Calculated properties

At the PBEsol level, the (1 1 0) W2NbGe2Si4 surface (I4mm) (film 9.2 angstroms in thickness) shows a γ_surf of 2.26 J/m2.
According to r2SCAN, the (0 0 1) CuCo5Ti6 surface (Immm) (film 12.5 angstroms in thickness) (remark: doubtful) has a γ_surf of 2.23 J/m2.
According to PET-OMAD-S (machine-learned potential), a (1 0 0)-oriented surface of indium(I) selenide (In2Se) (C2/m) (film 9.1 angstroms in thickness) has a γ_surf of 0.33 J/m2.
At the PBEsol level, the (1 0 1) Bi2Ti surface (I4/mcm) (film 4.5 angstroms in thickness) shows a γ_surf of 0.77 J/m2.
According to SevenNet-l3i5 (machine-learned potential), the (1 0 0) PtIrTiMg surface (I-4m2) (film 4.1 angstroms in thickness) has a γ_surf of 1.40 J/m2.
According to r2SCAN, the (10-10) TlPdGd surface (P-62m) (film 6.7 angstroms in thickness) has a γ_surf of 1.21 J/m2.
At the HSE06 level, the (100) surface of HfPtPd2 (I4/mmm) (4.0 Å film) (remark: doubtful: it includes the strain energy of another functional's geometry) shows a γ_surf of 1.96 J/m2.
At the GAM level, the (1 0 0) SnNiSc surface (Pnma) (film 6.6 angstroms in thickness) (remark: doubtful: it includes the strain energy of another functional's geometry) shows a γ_surf of 1.58 J/m2.
According to r2SCAN, the (1 1 0) Al2CuPt3 surface (P4/mmm) (film 8.0 angstroms in thickness) has a γ_surf of 1.67 J/m2.
At the MACE-MPA-0 (machine-learned potential) level, the (1 1 0) rocksalt plutonium monotelluride surface (film 8.7 angstroms in thickness) shows a γ_surf of 0.77 J/m2.
At the PET-OMat-S (machine-learned potential) level, the (1 0 0) CoScBN surface (P4/nmm) (film 9.9 angstroms in thickness) shows a γ_surf of 2.08 J/m2.
At the HSE06 level, the (11-20) Zn3MgS3Se surface (P3m1) (film 3.9 angstroms in thickness) shows a γ_surf of 0.36 J/m2.
According to r2SCAN, the (100) surface of SrNiGa3 (I4mm) (10.7 Å film) has a γ_surf of 1.00 J/m2.
At the BEEF-vdW level, the (1 0 1) SnMg4Sb surface (P4/mmm) (film 15.7 angstroms in thickness) (remark: doubtful: it includes the strain energy of another functional's geometry) shows a γ_surf of 0.48 J/m2.
According to HISS, a (1 1 0)-oriented surface of lithium gallate (LiGaO2) (I-42d) (film 6.3 angstroms in thickness) (remark: doubtful: it includes the strain energy of another functional's geometry) has a γ_surf of 1.42 J/m2.
At the PBEsol level, the (10-10) Zn2Ag3La surface (P63/mmc) (film 7.9 angstroms in thickness) (remark: doubtful: the cells may differ in a second way, such as a distortion that only some of them made, so their differences needn't come from the stated change) shows a γ_surf of 1.14 J/m2.
At the HSE06 level, the (0 1 0) Al2GaPdRh2Hf3 surface (Amm2) (film 12.4 angstroms in thickness) (remark: doubtful: it includes the strain energy of another functional's geometry) shows a γ_surf of 2.38 J/m2.
According to WC, the (11-20) surface of RuNi2Cu2 (R-3m) (8.9 Å film) (remark: doubtful: it includes the strain energy of another functional's geometry) has a γ_surf of 2.68 J/m2.
At the EAM (force field) level, the (0 1 0) Cu7Ni3 surface (C2/m) (film 5.3 angstroms in thickness) shows a γ_surf of 2.40 J/m2.
According to HISS, the (11-20) surface of KCuTe (P-6m2) (6.6 Å film) (remark: doubtful: it includes the strain energy of another functional's geometry) has a γ_surf of 0.35 J/m2.
According to PET-OMat-S (machine-learned potential), the (10-10) NiAs-type niobium monosulfide surface (film 11.3 angstroms in thickness) has a γ_surf of 0.76 J/m2.
At the PET-OMat-S (machine-learned potential) level, the (11-20) Ti3ZrC2S2 surface (P3m1) (film 4.8 angstroms in thickness) shows a γ_surf of 2.07 J/m2.
According to r2SCAN+SOC, the (10-10) AlGa5N3As3 surface (P31m) (film 5.3 angstroms in thickness) (remark: doubtful: it includes the strain energy of another functional's geometry) has a γ_surf of 0.33 J/m2.
According to PET-OMAD-S (machine-learned potential), the (010) surface of Sc6Zn5Si (Cmmm) (14.0 Å film) has a γ_surf of 1.38 J/m2.
According to LDA, the (100) surface of Rh2In5 (C2/m) (13.2 Å film) (remark: doubtful: it includes the strain energy of another functional's geometry) has a γ_surf of 1.30 J/m2.
According to PBEsol, the (11-20) surface of ScInSe2 (R-3m) (5.8 Å film) has a γ_surf of 0.70 J/m2.
At the MACE-MPA-0 (machine-learned potential) level, the (1 0 0) Ga3PAs2 surface (C2) (film 11.8 angstroms in thickness) shows a γ_surf of 0.64 J/m2.
According to r2SCAN, the (0 1 0) CoNbP surface (Pnma) (film 3.6 angstroms in thickness) has a γ_surf of 2.53 J/m2.
At the r2SCAN level, the (11-20) ZnRh2Sr surface (R-3m) (film 10.9 angstroms in thickness) shows a γ_surf of 1.28 J/m2.
According to r2SCAN+rVV10, the (10-10) Co4WTa surface (P63mc) (film 12.1 angstroms in thickness) has a γ_surf of 3.54 J/m2.
At the HSE06 level, the (0 1 0) InZr5 surface (Cmmm) (film 20.4 angstroms in thickness) (remark: doubtful: it includes the strain energy of another functional's geometry) shows a γ_surf of 1.83 J/m2.
At the r2SCAN level, the (10-10) TlRbI2 surface (R-3m) (film 8.7 angstroms in thickness) shows a γ_surf of 0.20 J/m2.